According to DFT (r2SCAN), NiIrP (Pnma, #62) has a bulk modulus of 229 GPa.
At the DFT (r2SCAN) level, Ni3IrSi4 (P21/m) shows a bulk modulus of 192 GPa.
At the r2SCAN+rVV10 level, Ge2Te3 (P-31c) shows a bulk modulus of 17 GPa.
At the DFT (r2SCAN) level, Ca<sub>2</sub>AgAu<sub>2</sub> (Immm, #71) shows a bulk modulus of 62 GPa.
At the DFT (r2SCAN) level, monoclinic Ni<sub>4</sub>B<sub>3</sub> shows a bulk modulus of 235 GPa.
At the r2SCAN+rVV10 level, Th<sub>3</sub>AsN<sub>3</sub> (R3m, #160) shows a bulk modulus of 134 GPa.
At the r2SCAN+rVV10 level, CsGeTaS5 (P-1) shows a bulk modulus of 23 GPa.
According to r2SCAN+rVV10, trigonal GeSb<sub>4</sub>Te<sub>7</sub> has a bulk modulus of 34 GPa.
According to DFT (r2SCAN), Dy<sub>4</sub>NiRh<sub>3</sub> (Pmmm, #47) has a bulk modulus of 113 GPa.
At the DFT (r2SCAN) level, Ru<sub>4</sub>BeSi<sub>3</sub> (I4/mmm, #139) shows a bulk modulus of 273 GPa.
At the r2SCAN+rVV10 level, Ag2TeSe (Cm) shows a bulk modulus of 50 GPa.
According to DFT (r2SCAN), Cu2HgIn2S5 (C2221) has a bulk modulus of 70 GPa.